Calculated properties

| formula | system | method | remark | result |
|---|---|---|---|---|
| bare Ru(0001) | O atom (in CO; bonded to C; one of 2 alike) of the adsorbed product of the step W(CO)5* → W(CO)4* + CO* (earlier: W(CO)6 dissociates at its bond to CO), coverage 0.99 per nm² | r2SCAN+rVV10 | the product may have lower forms | O–C bond length 1.15 Å; perpendicular height above the outermost heavy atom of the adsorbate-free substrate 3.1 Å |
| dried amorphous SiO<sub>2</sub> substrate with exposed, strained silicon sites and 1.4 × 10¹⁴ free OH groups per cm² | O atom (in C8H11O2Si; bonded to C and Si; one of 2 alike) of reacted SiPh(OMe)3 (split into C8H11O2Si (on O) and CH3O (on Si)), adsorbed at a surface density of 0.69 × 10¹⁴ per cm² | r2SCAN+rVV10 | one small patch, and a learned potential made the glass; the surface is metastable, as it has a lower form; other products may be lower | O–C bond length 1.42 Å; O–Si bond length 1.63 Å; perpendicular height above the outermost heavy atom of the adsorbate-free substrate 2.2 Å |